DFT results

| compound | space group | method | result | measured |
|---|---|---|---|---|
| CsClO3 | P213 | DFT (PBE) | formation energy -0.73 eV/atom | CsClO3 (R3m): formation enthalpy -395.8 kJ/mol (single crystal, 298 K) |
| Ra2BaWO6 | #225 | hybrid DFT (HSE06) | calculated least direct gap 4.10 eV | - |